Computed values

[PBEsol ΔSCF on r2SCAN+rVV10 geometries] amorphous SiO2 with a surface OH density of 4.1 nm⁻², N atom (in C6H14NSi; bonded to 2 C and Si; accepting an H bond from O) of the adsorbed product of the step O-H* + SiMe3(NC4H8) → O-SiMe2(NC4H8)* + CH4, at a coverage of 0.69/nm² (remark: not checked against measurements; one small patch, and a learned potential made the glass; the surface is metastable, as it has a lower form; the product may have lower forms): core-level N 1s binding-energy shift (relative to N bonded to 2 C and Si in gaseous SiMe3(NC4H8)) = 0.84 eV
[PBEsol ΔSCF on HSE06 geometries] SiO2 with an underlying Si3N4 layer, N atom (bonded to 3 Si at 1.71 to 1.79 Å; 3.1 Å from the defect's centre; 3.9 Å into the amorphous Si3N4 from the interface) at an N vacancy (charge +1; 5.8 Å into the amorphous Si3N4 from the interface) in a stack (remark: atoms' shifts narrowly missed their lab check; one small model of the interface; atoms move off their sites; not converged with the cell's size): N 1s chemical shift relative to the same atom in the absence of the defect = -0.05 eV, initial-state component of the N 1s CLS vs. the same atom in the defect-free cell = -0.04 eV